Computed values

## In₂O₃ in the amorphous phase, In atom (bonded to 5 O; 3.90 Å from the defect) at interstitial H (charge -1; as H on metal; nearest metals In at 1.9 Å, In at 2.0 Å, In at 2.9 Å, In at 3.1 Å and In at 3.1 Å)
DFT-r2SCAN results
remark: not checked against measurements; a learned potential made the glass; usually not the lowest form at this charge; without the cell's charged background, about 0.2 eV higher per unit of positive charge; with the core hole its sign may differ
In 1s binding energy shift in the initial-state approximation, relative to the In mean in the pristine film: 0.55 eV
In 1s binding energy shift in the initial-state approximation, relative to the same atom without the defect: 0.10 eV

## polar orthorhombic zirconium oxide, Al_{Zr} center
DFT-HSE06 results
remark: not checked against measurements
most positive stable charge state: 1 e
lowest thermodynamically stable charge state: -1 e

## the reaction CCHCHCHCCHCHC* → CCHCHCHC* + CHCHC* on Rh(111)
optB88-vdW//rev-vdW-DF2 results
remark: not checked against measurements
ΔE of reaction with adsorbates at infinite separation: 0.20 eV

## a-InGaZnO₄ obtained at a quenching rate of 270 K ps⁻¹, Zn atom (neighbours O at 1.92, 1.97 and 1.98 Å; nearest metal Zn at 2.82 Å; 2.09 Å from the defect) at an O vacancy (charge +1; the missing O was bonded to 1 In, 1 Ga and 2 Zn; nearest metals Ga at 1.6 Å, Zn at 2.1 Å, In at 2.3 Å, Zn at 2.7 Å and Ga at 3.4 Å)
HSE06 on r2SCAN geometries results
remark: a learned potential made the glass; the structure isn't a minimum in HSE06; this form is never the stable one in HSE06
atomic s spin population ρ_s in the PAW sphere: 0.025 electrons
atomic p spin population (PAW sphere): 0.036 electrons
net spin of d character in the atom's projector augmented-wave sphere: 0.008 electrons

## Si(100)-(2×1) with one NH₂ and one H per dimer, all NH₂ on the same side of the dimer row, reaction N-H* + MoO2Cl2 → N-MoO2Cl* + HCl (first ligand exchange), 1.18 nm² surface cell
HSE06-D3(BJ)//r2SCAN+rVV10 results
remark: not checked against measurements
precursor-state adsorption energy before reaction (negative = bound): -1.36 eV
reaction energy ΔE, separated reactants → separated products: -0.22 eV
reaction energy ΔE, separated reactants → adsorbed products (before desorption): -1.16 eV
desorption energy of the gaseous product: 0.94 eV

## gas-phase dissociative ionization e⁻ + AlMe2 → AlMe + CH3⁺ + 2 e⁻
PBE0-D3(BJ)//ωB97X-D3(BJ) results
remark: not checked against measurements
thermochemical onset at 0 K: 11.97 eV

## reaction Mo(cyclo[CCHCHCHCHCH])(C6H6)* → Mo(C6H6)* + cyclo[CCHCHCHCHCH]* on Si-terminated hexagonal MoSi2(10-11)
rev-vdW-DF2 results
remark: this method missed its lab check
E_a from the adsorbed reactant: 0.06 eV

## β-Si3N4 [P63/m], vacancy of Si next to interstitial H, in its lowest form at each charge
DD-r2SCAN results
remark: not checked against measurements
relaxation volume for q = -3, E_F at the VBM: 5.1 Å^3
V_rel (q = -3, E_F = CBM): -1.7 Å^3
slope of defect formation energy vs. (001) biaxial tensile strain, charge state -3, Fermi level at VBM: -73 meV/%
strain derivative of the defect formation energy for uniaxial stress along [100] (tensile strain positive), charge state -3, E_F at the VBM, minimum over defect orientations: -47 meV/%
max ∂E_form/∂ε for [100] uniaxial stress, tension positive, maximum taken over orientations, charge state q = -3, ε_F = VBM: 31 meV/%

## low quartz (silicon dioxide), F_{O}–P_{Si} center, charge +1, spin 1/2, about C1 symmetry, nucleus: O with 1 P at 1.53 Å and 1 Si at 1.68 Å, 1.53 Å from the atom with the most spin
DFT-HSE06 results
remark: this charge is never the stable one
oxygen-17 hyperfine interaction tensor eigenvalue closest to zero: -42.1 MHz
intermediate-magnitude principal value of the ¹⁷O hyperfine tensor: -43.7 MHz
oxygen-17 hyperfine interaction tensor eigenvalue farthest from zero: -99.9 MHz
core contribution to the ¹⁷O Fermi contact term: 14.2 MHz

## free-standing (10-11) film of 3 cation layers cut from hexagonal (P-3m1) La2O3, bare slab, Miller indices for a 3.9 × 3.9 × 6.1 Å cell
r2SCAN+rVV10 results
remark: not checked against measurements; the film left that phase as it relaxed, and what it became depends on the search
half the slab's total excess 2D stress along the 3.93 Å lattice vector (tensile positive): -2.27 N/m
half the slab's total excess 2D stress perpendicular to the 3.93 Å lattice vector (tensile positive): 1.25 N/m
unsigned excess shear stress τ per film face along the cell's 3.93 Å side: 0.01 N/m

## gas-phase dissociative electron capture by [GaH₃(thf)] producing [GaH₃]⁻ and neutral tetrahydrofuran, thf: tetrahydrofuran
CCSD(T)//ωB97X-D3(BJ) results
remark: not checked against measurements
thermochemical onset at 0 K: 0.47 eV

## amorphous SiN:H network in which H makes up 20% of the atoms (Si₄₄N₆₂H₂₆ cell), reaction Si-H + HF → Si-F + H2 of one molecule with one Si-H bond, H bound to 1 Si is displaced from Si with 1 H and 3 N ligands, at a single representative 1.49 Å bond
PBE0-D3(BJ) on r2SCAN+rVV10 geometries results
remark: the same calculation in r2SCAN+rVV10 missed its lab check on reaction energies; the glass is a bond-switching model
net reaction energy (zero at infinitely separated molecule and glass, byproduct evolved as free gas, exothermic negative): -1.35 eV